Calculated properties

Calculations on the reaction O-H* + Ru(chd)(CO)3 → O-Ru(CO)3(chd·H)* (Ru(chd)(CO)3 = tricarbonyl(1,3-cyclohexadiene)ruthenium) at a full inhibitor layer of butylphosphonic acid (bound by BuPO3H2 + OH* → PC4H10O3* + H2O; 3.4 per nm²) on amorphous SiO2 film surface with an areal OH density of 4.1/nm² (simulation cell cross-section 1.45 nm²) with r2SCAN+rVV10 (remark: not checked against measurements; from a constrained structure, not a true saddle; one patch of a glass that a learned potential made; the slab has a lower form) yield a transition-state energy (relative to the separated reactants) of 4.55 eV, an activation barrier (from the adsorbed state) of 5.32 eV and a shift of the transition-state energy by the inhibitor (inhibited less uninhibited surface, each at its best site) of 4.64 eV. Calculations on the reaction Hf(NMe2)4 → C8H23HfN4* + H* (by C-H scission; Hf(NMe2)4 = tetrakis(dimethylamido)hafnium) at a full inhibitor layer of methoxytrimethylsilane (bound by SiMe3(OMe) → SiC4H11O* + ½ H2; 2.5 per nm²), less one molecule per cell, on clean (0001) surface of ruthenium (simulation cell cross-section 1.57 nm²) with r2SCAN+rVV10 (remark: not checked against measurements; a higher saddle may lie on the way; an unconfirmed saddle; the inhibitors move aside, over an unknown barrier) yield a transition-state energy (relative to the separated reactants) of -1.37 eV, an activation barrier (from the adsorbed state) of 0.30 eV and a shift of the transition-state energy by the inhibitor (inhibited less uninhibited surface, each at its best site) of 2.21 eV. Calculations on the reaction W(CO)6 → W(CO)5* + CO* on bare W(110) (1.13 nm² cell) with optB88-vdW//r2SCAN+rVV10 (remark: r2SCAN+rVV10 missed its lab check on barriers; a lower path may exist; other bonds change too) yield a transition-state energy (relative to the separated reactants) of -4.24 eV.